compound	space group	system	method	resistivity from phonons at 300 K (in the basal plane) [μΩ cm]	resistivity from phonons at 300 K (along c) [μΩ cm]	electron-phonon coupling constant λ	electrons' mean free path at 300 K [nm]
Ag2LaPtGa	I4mm, No. 107	keeping the Mg2LaPtGa lattice	DFT (PBEsol)	24.91	25.18	0.307	8.463
YNi2Zn4	I4/mmm, No. 139	-	DFT (r2SCAN)	13.60	21.69	0.254	8.957
SrAuPtSi2	I-4m2	on the lattice of SrAuCuSi2	DFT (PBEsol)	32.89	21.34	0.629	5.423
RuRh	P4/nmm, No. 129	-	DFT (PBEsol)	7.366	9.617	0.541	5.988